First-principles data

| formula | symmetry | system | method | ΔE$_f$ [eV/atom] |
|---|---|---|---|---|
| BeFe | No. 221 | no spin | r²SCAN | 0.28 |
| Hf$_2$Te$_3$ | No. 119 | - | rev-vdW-DF2 | -0.55 |
| H$_2$TeO$_4$ (metatelluric acid) | No. 14 | - | r2SCAN+rVV10 | -1.06 |
| CoMnO$_2$ | No. 122 | - | r2SCAN+U | -1.59 |